Relaxed structures from a DFT study of an extra F atom in amorphous Al60Ti40

They can include metastable forms, forms that only their symmetry keeps from distorting, and reference structures, such as a clean host or a free molecule. Many lattices were held, and may come from another functional. Learned potentials proposed many of the starting structures, and made any amorphous part.

A cell of the glass with one added F atom (60 Al, 1 F and 40 Ti atoms), relaxed in r2SCAN:
101
Lattice="11.798 0.0492 0.2584 0.0473 12.0087 0.0142 0.26 0.0121 11.5591" pbc="T T T"
Ti 3.675 11.816 0.095
Ti 2.135 7.754 0.347
F 4.584 4.747 0.51
Al 0.063 5.774 0.569
Al 6.19 10.45 0.555
Al 0.646 0.393 0.754
Ti 4.85 2.778 0.911
Ti 2.611 4.757 1.169
Ti 8.615 9.383 1.453
Al 6.136 7.871 1.593
Al 11.007 8.18 1.569
Al 1.107 9.855 1.608
Al 9.736 4.457 1.665
Al 8.426 6.718 1.686
Al 3.886 9.686 1.897
Ti 7.455 2.632 2.094
Ti 5.841 5.189 2.086
Al 2.548 2.156 2.192
Al 8 11.973 2.2
Al 10.424 1.934 2.252
Ti 5.071 0.422 2.405
Ti 10.61 11.177 2.496
Al 3.707 6.933 2.567
Ti 0.489 3.979 2.727
Ti 1.031 6.804 2.89
Al 2.389 11.68 2.898
Al 6.417 10.043 3.209
Al 7.959 4.908 3.681
Ti 10.186 6.473 3.714
Al 5.391 2.902 3.788
Ti 3.094 4.352 3.78
Ti 2.276 9.006 3.911
Ti 7.533 7.626 4.034
Ti 0.279 1.202 4.12
Al 11.234 9.078 4.09
Al 8.774 10.207 4.2
Al 9.35 0.87 4.397
Ti 10.23 3.546 4.539
Al 4.935 8.19 4.628
Al 4.296 10.772 4.588
Ti 6.505 0.496 4.718
Al 5.527 5.606 4.703
Ti 3.329 1.368 4.874
Al 2.677 6.734 5.148
Al 0.224 5.568 5.161
Al 7.717 2.885 5.383
Al 1.642 11.038 5.518
Al 1.363 3.21 5.593
Ti 6.709 9.725 5.911
Ti 9.094 5.436 6.125
Al 9.426 8.226 6.057
Ti 0.617 8.321 6.129
Ti 10.604 10.945 6.167
Al 3.961 3.741 6.256
Ti 6.908 7.153 6.631
Ti 3.339 8.983 6.705
Ti 9.692 1.757 6.857
Al 4.995 11.671 6.855
Al 0.549 1 6.989
Al 6.399 4.556 7.034
Al 7.935 11.808 7.023
Al 4.381 6.322 7.122
Al 11.196 3.966 7.375
Ti 6.121 1.997 7.453
Ti 1.85 5.495 7.474
Al 3.136 1.654 7.708
Al 11.129 6.562 7.8
Al 8.017 9.359 8.138
Al 1.085 10.291 8.078
Al 5.463 8.701 8.291
Ti 8.638 3.938 8.468
Al 10.589 9.122 8.471
Al 8.704 6.67 8.741
Al 1.363 3.272 8.9
Al 3.552 11.23 8.939
Al 10.549 11.747 8.853
Ti 4.145 4.13 8.954
Al 6.143 6.075 9.142
Al 8.198 1.241 9.21
Al 3.191 7.492 9.184
Al 10.764 2.269 9.41
Ti 6.234 11.138 9.364
Ti 0.559 7.698 9.608
Ti 1.22 0.607 9.687
Al 4.831 1.482 9.79
Al 6.601 3.352 10.017
Ti 10.85 5.071 10.009
Al 2 5.431 10.225
Ti 7.125 8.223 10.531
Al 8.664 10.494 10.463
Al 2.034 10.052 10.57
Al 4.575 9.236 10.759
Al 9.851 7.685 10.903
Al 2.789 2.404 11.077
Ti 7.954 5.463 11.079
Al 9.071 3.052 11.199
Ti 11.282 10.156 11.224
Ti 4.82 6.631 11.359
Ti 10.032 0.553 11.548
Al 6.89 0.954 11.568
Ti 12.013 3.1 11.713

A cell of the glass after its guest was taken out (60 Al and 40 Ti atoms), relaxed in r2SCAN:
100
Lattice="11.798 0.0492 0.2584 0.0473 12.0087 0.0142 0.26 0.0121 11.5591" pbc="T T T"
Ti 2.182 7.691 0.41
Al 6.167 10.473 0.535
Al 0.664 0.417 0.761
Ti 4.84 3.017 0.846
Al 11.814 5.866 0.859
Ti 2.621 4.757 1.167
Al 6.166 7.76 1.388
Ti 8.553 9.339 1.376
Al 10.993 8.246 1.605
Al 1.157 9.854 1.585
Al 9.741 4.435 1.702
Al 8.518 6.699 1.726
Al 3.919 9.7 1.911
Al 2.557 2.122 2.145
Ti 5.92 5.092 2.084
Ti 7.548 2.551 2.205
Al 7.97 11.915 2.156
Al 10.482 1.942 2.278
Ti 5.035 0.467 2.414
Ti 10.608 11.172 2.426
Al 3.815 6.844 2.563
Ti 0.503 3.994 2.741
Ti 1.069 6.83 2.89
Al 2.367 11.675 2.925
Al 6.384 10.001 3.164
Ti 3.191 4.248 3.711
Al 8.008 4.905 3.727
Ti 10.221 6.525 3.741
Al 5.459 2.868 3.878
Ti 2.374 8.927 3.9
Ti 7.475 7.592 3.998
Ti 0.258 1.245 4.14
Al 11.35 9.206 4.127
Al 8.804 10.118 4.086
Al 9.326 0.874 4.362
Ti 10.255 3.525 4.589
Al 4.302 10.77 4.6
Ti 6.547 0.472 4.704
Al 5.537 5.584 4.687
Al 4.935 8.177 4.687
Ti 3.305 1.353 4.901
Al 2.674 6.643 5.121
Al 0.212 5.563 5.178
Al 7.727 2.888 5.438
Al 1.382 10.905 5.389
Al 1.383 3.234 5.609
Ti 6.776 9.748 5.844
Al 9.422 8.229 6.022
Ti 0.602 8.253 6.103
Ti 9.106 5.462 6.153
Ti 10.359 10.938 6.212
Al 3.976 3.75 6.283
Ti 6.897 7.182 6.617
Ti 3.254 8.944 6.684
Ti 9.702 1.734 6.854
Al 5.063 11.666 6.866
Al 0.573 0.952 6.966
Al 6.406 4.599 7.081
Al 4.367 6.329 7.081
Al 7.834 11.892 7.069
Al 11.197 3.962 7.385
Ti 6.081 2.053 7.479
Ti 1.823 5.509 7.514
Al 3.167 1.676 7.753
Al 11.1 6.552 7.834
Al 1.082 10.286 8.047
Al 8.074 9.457 8.069
Al 5.443 8.841 8.193
Ti 8.656 3.909 8.451
Al 10.593 9.118 8.489
Al 8.665 6.668 8.74
Al 1.343 3.257 8.896
Al 3.577 11.255 8.938
Al 10.558 11.762 8.851
Ti 4.108 4.21 9.036
Al 6.069 6.241 9.1
Al 3.262 7.347 9.229
Al 8.158 1.283 9.253
Al 10.732 2.295 9.422
Ti 6.239 11.171 9.411
Ti 0.59 7.685 9.603
Ti 1.213 0.595 9.684
Al 4.863 1.522 9.845
Al 6.537 3.517 10.039
Ti 10.819 5.071 10.031
Al 1.929 5.379 10.279
Ti 7.182 8.36 10.382
Al 2.095 9.942 10.512
Al 8.682 10.577 10.461
Al 4.627 9.075 10.799
Al 9.874 7.695 10.893
Al 2.79 2.462 11.065
Al 8.972 3.148 11.189
Ti 7.759 5.632 11.151
Ti 11.319 10.181 11.195
Ti 4.872 6.107 11.406
Ti 10.053 0.603 11.547
Al 6.854 1.052 11.62
Ti 3.883 11.795 11.647
Ti 11.987 3.124 11.708

A cell of the glass with one added F atom (60 Al, 1 F and 40 Ti atoms), relaxed in r2SCAN:
101
Lattice="11.798 0.0492 0.2584 0.0473 12.0087 0.0142 0.26 0.0121 11.5591" pbc="T T T"
Ti 2.159 7.698 0.396
Al 6.182 10.477 0.541
Al 0.645 0.409 0.75
Ti 4.849 3.067 0.766
Al 11.727 5.899 0.923
Ti 2.464 4.798 1.157
Ti 8.566 9.365 1.384
Al 6.21 7.804 1.45
Al 10.991 8.291 1.627
Al 1.178 9.863 1.583
Al 9.702 4.413 1.71
Al 8.545 6.717 1.7
Al 3.934 9.684 1.917
Ti 5.989 5.128 2.106
Al 2.57 2.169 2.175
Ti 7.563 2.537 2.249
Al 7.967 11.915 2.163
Al 10.48 1.945 2.273
Ti 5.045 0.466 2.404
Ti 10.607 11.18 2.432
Al 3.813 6.857 2.54
Ti 0.468 4.016 2.779
Ti 1.065 6.852 2.904
Al 2.382 11.687 2.916
Al 6.394 10.007 3.177
Ti 3.208 4.299 3.69
Ti 10.233 6.532 3.738
Al 8.035 4.909 3.754
Al 5.447 2.873 3.854
Ti 2.383 8.928 3.9
Ti 7.504 7.594 4.008
Ti 0.238 1.211 4.143
Al 11.358 9.219 4.141
Al 8.809 10.124 4.098
Al 9.313 0.875 4.359
Ti 10.261 3.51 4.616
Al 4.3 10.767 4.6
Ti 6.529 0.483 4.698
Al 5.565 5.588 4.698
Al 4.944 8.173 4.674
Ti 3.304 1.357 4.893
Al 2.677 6.648 5.13
Al 0.214 5.566 5.192
Al 7.727 2.887 5.441
Al 1.401 10.904 5.379
Al 1.387 3.228 5.571
Ti 6.777 9.745 5.849
Al 9.427 8.235 6.025
Ti 0.593 8.253 6.119
Al 3.989 3.754 6.243
Ti 9.123 5.471 6.158
Ti 10.381 10.947 6.203
Ti 6.905 7.185 6.628
Ti 3.262 8.931 6.689
Al 0.588 0.941 6.943
Ti 9.723 1.726 6.858
Al 5.053 11.654 6.863
Al 6.423 4.593 7.098
Al 4.378 6.33 7.077
Al 7.843 11.887 7.058
Al 11.236 3.945 7.401
Ti 6.074 2.036 7.452
Ti 1.855 5.474 7.513
Al 3.165 1.689 7.73
Al 11.108 6.534 7.851
Al 1.07 10.294 8.02
Al 8.057 9.446 8.079
Al 5.441 8.835 8.204
Ti 8.705 3.905 8.429
Al 10.58 9.131 8.463
Al 8.66 6.658 8.748
Al 10.536 11.759 8.838
Al 1.383 3.234 8.945
Al 3.575 11.261 8.936
Ti 4.136 4.209 8.975
Al 6.064 6.247 9.108
Al 8.165 1.271 9.238
Al 3.253 7.32 9.251
Al 10.744 2.293 9.449
Ti 6.24 11.167 9.412
Ti 0.585 7.753 9.553
Ti 1.15 0.536 9.653
Al 4.877 1.508 9.827
Al 6.604 3.452 9.924
Ti 10.756 5.064 10.059
Al 1.689 5.446 10.23
Ti 7.177 8.338 10.409
Al 2.101 9.933 10.492
Al 8.689 10.552 10.451
Al 4.632 9.072 10.803
Al 9.877 7.727 10.884
Al 2.696 2.151 11.11
F 4.019 4.463 11.108
Al 8.969 3.12 11.206
Ti 7.741 5.578 11.154
Ti 11.331 10.202 11.192
Ti 4.919 6.263 11.46
Ti 10.026 0.584 11.553
Al 6.862 1.063 11.63
Ti 3.912 11.735 11.635
Ti 12.04 3.178 11.738

A cell of the glass with one added F atom (60 Al, 1 F and 40 Ti atoms), relaxed in r2SCAN:
101
Lattice="11.6232 -0.1235 -0.0009 -0.1249 11.9478 0.0285 -0.003 0.0276 11.9015" pbc="T T T"
Al 3.679 2.148 0.128
Ti 9.96 6.237 0.128
Al 4.891 6.314 0.06
Al 8.437 1.647 0.705
Al 0.833 5.151 0.827
Al 7.701 4.53 1.084
Al 1.165 2.413 1.179
Ti 2.111 9.709 1.317
Ti 3.337 4.397 1.391
Al 4.857 8.971 1.431
Al 4.078 11.899 1.42
Ti 5.93 2.382 1.606
Ti 7.862 9.006 1.636
Al 0.481 11.732 1.622
Al 2.888 7.147 1.675
Al 10.845 8.768 1.834
Al 9.523 11.223 1.76
Al 6.72 11.63 1.95
Al 10.258 4.566 2.428
Ti 10.538 1.665 2.613
Ti 5.838 6.452 2.576
Al 8.864 6.717 2.666
Al 3.308 2.071 2.863
Ti 0.49 6.702 3.041
Ti 0.994 3.83 3.396
Al 5.068 3.768 3.602
Al 3.638 10.541 3.591
Al 7.887 1.616 3.704
Al 6.08 9.606 3.695
Ti 7.634 4.574 3.868
Al 3.096 5.537 3.869
Al 1.594 8.937 3.882
Ti 11.413 10.707 4.059
Ti 5.385 0.836 4.213
Al 1.036 1.352 4.184
Ti 4.05 7.933 4.227
Ti 8.367 10.749 4.218
Al 10.098 8.407 4.389
Al 9.756 3.218 4.701
Ti 7.463 7.648 4.803
Ti 10.234 5.757 4.891
Al 10.07 0.709 5.068
Al 5.495 5.641 5.24
Ti 3.015 3.154 5.439
Al 2.994 0.148 5.494
Al 1.153 5.181 5.565
Ti 6.42 3.08 5.896
Ti 0.578 7.655 6.054
Ti 5.072 10.567 6.071
Al 2.885 9.18 6.327
Ti 7.51 0.602 6.43
Ti 0.132 2.961 6.394
Al 7.919 5.607 6.391
Al 0.654 0.104 6.531
Ti 10.014 10.263 6.489
Al 3.243 6.327 6.601
Al 5.417 7.831 6.601
Al 7.483 9.796 6.649
Al 4.785 1.234 6.917
Al 9.538 7.578 6.905
Ti 8.819 3.271 7.277
Al 10.938 5.321 7.421
Al 10.081 0.971 7.545
Al 0.719 9.679 7.62
Al 2.175 1.901 7.808
Al 4.398 3.944 7.754
Ti 1.828 4.596 8.224
Ti 2.997 11.28 8.294
Al 6.759 4.81 8.521
Ti 7.283 7.81 8.49
Al 6.617 2.196 8.637
Al 4.59 9.126 8.665
Al 2.041 7.474 8.771
Al 6.263 11.243 8.782
Al 8.985 10.055 9.034
Al 10.697 3.083 9.13
Al 9.178 5.705 9.228
Ti 4.761 6.545 9.222
Ti 11.471 11.479 9.172
Ti 10.892 7.94 9.264
Al 4.002 1.564 9.56
Ti 8.705 0.791 9.682
Al 0.122 5.561 10.144
Al 1.402 9.772 10.131
F 0.735 1.263 10.167
Ti 8.105 3.413 10.527
Ti 1.599 3.154 10.589
Ti 5.12 3.901 10.602
Al 2.776 5.567 10.725
Al 7.135 6.086 10.807
Al 4.319 10.837 10.831
Al 8.703 8.296 10.899
Ti 6.104 8.71 10.93
Ti 3.374 8.391 11.035
Ti 6.207 1.001 11.165
Ti 2.052 0.125 11.252
Ti 10.713 10.076 11.409
Al 7.973 10.884 11.509
Ti 10.821 0.942 11.555
Al 0.729 7.777 11.81
Al 10.464 3.524 11.889

A cell of the glass with one added F atom (60 Al, 1 F and 40 Ti atoms), relaxed in r2SCAN:
101
Lattice="11.6232 -0.1235 -0.0009 -0.1249 11.9478 0.0285 -0.003 0.0276 11.9015" pbc="T T T"
Al 3.746 2.091 0.139
Al 10.486 3.505 0.068
Ti 9.959 6.277 0.148
Al 8.464 1.649 0.682
Al 0.851 5.174 0.817
Al 1.206 2.408 1.068
Al 7.769 4.483 1.093
Ti 3.384 4.383 1.315
Ti 2.081 9.717 1.307
Al 4.82 8.952 1.404
Al 4.083 11.84 1.391
Ti 5.941 2.335 1.623
Ti 7.879 8.992 1.579
Al 0.519 11.791 1.616
Al 2.86 7.15 1.671
Al 10.823 8.731 1.791
Al 9.565 11.248 1.761
Al 6.744 11.598 1.91
Ti 5.855 6.369 2.433
Al 10.259 4.559 2.489
Ti 10.529 1.782 2.587
Al 8.816 6.679 2.665
Al 3.315 2.026 2.845
Ti 0.465 6.692 3.062
Ti 1.061 3.79 3.331
Al 7.879 1.571 3.638
Al 5.037 3.727 3.601
Al 6.072 9.584 3.622
Al 3.618 10.531 3.585
Al 3.119 5.502 3.83
Ti 7.612 4.5 3.871
Al 1.623 8.874 3.875
Ti 11.44 10.603 3.965
Al 1.058 1.297 4.111
Ti 5.433 0.79 4.245
Ti 4.064 7.929 4.221
Ti 8.343 10.703 4.169
Al 10.084 8.351 4.356
Ti 7.459 7.687 4.806
Al 10.14 0.613 4.923
Al 9.531 3.103 4.936
Ti 10.143 5.684 4.909
Al 5.537 5.766 5.033
Al 3.079 0.166 5.503
Ti 2.902 3.029 5.471
Al 1.122 5.204 5.482
Ti 6.387 3.06 5.93
Ti 5.11 10.446 6.017
Ti 0.535 7.658 6.089
Ti 0.138 2.95 6.303
Al 2.841 9.192 6.312
Al 0.711 0.114 6.432
Ti 7.541 0.631 6.404
Ti 10.04 10.252 6.37
Al 7.794 5.625 6.45
Al 3.214 6.339 6.587
Al 5.404 7.784 6.616
Al 7.534 9.821 6.603
F 4.518 3.491 6.875
Al 9.474 7.595 6.901
Al 4.944 0.894 7.083
Al 10.059 0.988 7.382
Al 10.791 5.305 7.429
Ti 8.756 3.337 7.529
Al 0.642 9.736 7.629
Al 1.93 1.937 8.06
Ti 1.554 4.77 8.151
Ti 2.856 11.32 8.265
Ti 7.223 7.946 8.499
Al 3.994 4.057 8.573
Al 4.558 9.202 8.625
Al 6.705 4.83 8.674
Al 2.052 7.586 8.709
Al 6.661 2.131 8.761
Al 6.49 11.107 8.891
Al 9.181 10.117 8.978
Ti -0.02 11.895 9.137
Al 10.944 2.745 9.209
Al 9.09 5.847 9.241
Ti 4.762 6.635 9.224
Ti 10.926 7.868 9.242
Ti 8.838 0.836 9.643
Al 4.106 1.517 9.593
Al 1.37 9.827 10.103
Al -0.036 5.443 10.17
Ti 1.821 3.172 10.495
Ti 8.242 3.477 10.489
Al 2.714 5.654 10.667
Al 8.726 8.355 10.847
Al 4.247 10.901 10.75
Ti 5.354 3.873 10.921
Al 7.155 6.187 10.939
Ti 6.079 8.839 10.907
Ti 3.335 8.439 11.004
Ti 1.977 0.251 11.127
Ti 6.272 0.886 11.226
Ti 10.761 10.135 11.391
Al 8.09 10.903 11.457
Ti 10.862 0.963 11.551
Al 0.718 7.787 11.77
Al 4.832 6.436 11.902

A cell of the glass with one added F atom (60 Al, 1 F and 40 Ti atoms), relaxed in r2SCAN:
101
Lattice="11.991 -0.2437 -0.1009 -0.2432 12.0765 0.072 -0.0909 0.0735 11.3782" pbc="T T T"
Ti 9.863 -0.064 -0.059
Ti 6.579 4.794 -0.006
Ti 5.155 1.439 0.124
Al 0.549 5.907 0.158
Ti 10.705 9.801 0.603
Al 0.841 3.11 0.834
Ti 2.762 7.355 0.853
Al 7.867 9.559 0.858
Al 1.308 9.606 1.14
Al 3.093 0.02 1.307
Ti 5.63 7.918 1.289
Al 5.416 10.842 1.277
Al 8.274 6.555 1.49
Ti 0.3 0.451 1.649
Ti 11.257 7.26 1.741
Al 4.549 5.448 1.84
Al 7.566 0.744 1.897
Ti 10.15 1.928 1.936
Al 10.904 4.568 1.94
Al 8.334 3.852 2.005
Al 5.835 3.095 2.062
Ti 3.126 2.664 2.24
Al 9.558 11.322 2.546
Ti 1.912 5.242 2.557
Al 3.598 9.552 2.603
Al 9.36 8.603 3.073
Ti 5.128 0.605 3.195
Al 1.505 7.857 3.237
Al -0.152 10.143 3.246
Al 0.393 2.96 3.302
Ti 6.726 5.352 3.55
Al 2.085 0.65 3.739
Al 6.789 7.94 3.685
Ti 7.209 10.489 3.669
Ti 4.133 7.24 3.843
Al 9.361 6.057 3.925
Al 11.354 0.581 4.209
Al 4.257 4.513 4.292
Ti 9.732 3.273 4.426
Al -0.141 5.518 4.409
Ti 8.686 0.596 4.517
Al 6.872 2.702 4.484
F 5.437 11.076 4.523
Ti 11.434 7.956 4.938
Al 9.804 10.218 5.025
Ti 3.913 1.986 5.228
Ti 1.93 3.722 5.242
Al 2.102 6.457 5.422
Al 2.521 9.052 5.381
Ti 5.248 9.36 5.619
Ti 8.355 7.876 5.846
Al 3.091 11.523 5.823
Al 5.744 6.629 5.879
Al 0.26 10.61 5.922
Ti 6.094 0.425 5.996
Al 11.598 2.599 6.296
Ti 7.85 4.884 6.256
Al 1.397 1.018 6.402
Al 10.314 6.03 6.439
Al 7.914 10.539 6.604
Al 8.394 2.208 6.697
Ti 10.558 0.151 6.786
Al 5.709 3.149 6.91
Ti 3.669 4.976 7.041
Al 0.752 5.134 7.247
Ti 3.735 7.666 7.517
Al 0.917 8.185 7.48
Ti 10.369 8.827 7.463
Ti 3.949 1.023 7.918
Al 6.504 8.385 7.931
Al 3.911 10.219 7.887
Al 2.193 3.008 7.982
Ti 10.196 3.802 8.198
Ti 1.34 10.985 8.314
Al 5.923 5.716 8.355
Al 6.179 11.118 8.356
Ti 8.62 6.431 8.452
Al 9.117 0.93 8.947
Ti 0.1 1.455 8.907
Al 6.416 1.573 8.895
Al 7.683 3.919 8.899
Al 11.227 6.192 8.982
Al 10.746 10.812 9.194
Al 2.014 6.459 9.42
Al 4.642 3.425 9.456
Ti 8.348 9.781 9.461
Al 0.576 4.034 9.75
Al 2.784 9.088 10.031
Ti 0.207 8.723 10.168
Al 3.63 11.544 10.2
Al 4.514 6.795 10.329
Ti 5.431 9.474 10.325
Ti 2.443 1.796 10.451
Al 7.137 7.382 10.49
Al 10.535 2.46 10.681
Al 9.727 7.676 10.705
Al 6.935 11.851 10.748
Al 0.727 11.532 10.796
Ti 9.391 4.949 10.889
Ti 7.898 2.385 11.076
Ti 2.893 4.555 11.312

A cell of the glass with one added F atom (60 Al, 1 F and 40 Ti atoms), relaxed in r2SCAN:
101
Lattice="11.991 -0.2437 -0.1009 -0.2432 12.0765 0.072 -0.0909 0.0735 11.3782" pbc="T T T"
Ti 9.836 -0.068 -0.054
Ti 5.143 1.423 0.1
Al 0.584 5.916 0.15
Ti 10.697 9.792 0.599
Al 7.832 9.598 0.816
Al 0.861 3.13 0.868
Ti 2.786 7.404 0.914
Al 1.354 9.674 1.205
Al 5.311 10.799 1.198
Al 3.077 0.083 1.32
Ti 5.624 7.914 1.258
Al 8.25 6.639 1.431
Ti 0.255 0.455 1.669
Al 7.476 0.521 1.742
Ti 11.293 7.278 1.736
Al 8.399 4.081 1.827
Al 4.585 5.412 1.846
Ti 10.136 1.972 1.889
Al 10.973 4.584 1.943
Al 6.022 3.006 2.012
Ti 3.224 2.742 2.272
Al 9.498 11.271 2.546
Ti 1.943 5.287 2.563
Al 9.332 8.598 3.044
Al 3.791 9.784 3.01
Ti 5.165 0.479 3.289
Al 1.518 7.924 3.283
Al -0.2 10.132 3.268
Al 0.375 2.952 3.359
F 8.825 2.15 3.484
Ti 6.755 5.309 3.521
Ti 7.02 10.438 3.56
Al 2.107 0.711 3.718
Al 6.779 7.876 3.667
Ti 4.117 7.246 3.807
Al 9.369 6.059 3.868
Al 11.411 0.434 4.25
Al 4.309 4.567 4.394
Al -0.098 5.593 4.379
Ti 8.571 0.476 4.565
Al 6.619 2.771 4.599
Ti 9.895 3.395 4.668
Ti 11.384 7.953 4.952
Al 9.756 10.167 5.034
Ti 1.957 3.795 5.221
Ti 3.891 2.019 5.254
Al 2.112 6.508 5.469
Al 2.49 9.094 5.491
Ti 5.269 9.46 5.534
Al 3.411 11.528 5.574
Ti 8.34 7.818 5.838
Al 5.713 6.642 5.876
Ti 6.106 0.465 6.017
Al 0.164 10.553 6.015
Ti 7.83 4.854 6.239
Al 11.735 2.482 6.319
Al 1.525 0.879 6.383
Al 10.284 5.966 6.403
Al 7.811 10.491 6.534
Al 8.336 2.186 6.727
Ti 10.484 0.13 6.77
Al 5.629 3.192 6.994
Al 0.713 5.107 7.222
Ti 3.598 5.055 7.175
Ti 3.738 7.726 7.54
Al 0.89 8.174 7.518
Ti 10.315 8.769 7.479
Al 3.895 10.276 7.835
Ti 3.961 0.995 7.946
Al 2.181 2.951 7.904
Al 6.494 8.411 7.887
Ti 10.229 3.735 8.141
Al 5.944 5.716 8.348
Ti 1.356 10.933 8.338
Al 6.166 11.137 8.34
Ti 8.609 6.43 8.435
Ti 0.125 1.407 8.885
Al 6.422 1.601 8.904
Al 7.723 3.919 8.907
Al 9.124 0.941 8.956
Al 11.223 6.171 8.952
Al 10.746 10.774 9.18
Al 2.012 6.461 9.407
Ti 8.335 9.784 9.437
Al 4.605 3.434 9.477
Al 0.606 4.015 9.732
Al 2.786 9.066 10.019
Ti 0.228 8.688 10.233
Al 3.583 11.524 10.216
Al 4.487 6.789 10.301
Ti 5.403 9.467 10.267
Ti 2.423 1.817 10.441
Al 7.113 7.41 10.438
Al 10.578 2.426 10.653
Al 9.718 7.685 10.663
Al 6.913 11.838 10.695
Al 0.703 11.532 10.816
Ti 9.478 4.94 10.856
Ti 7.925 2.374 11.118
Ti 2.9 4.578 11.318
Ti 6.479 4.882 11.312
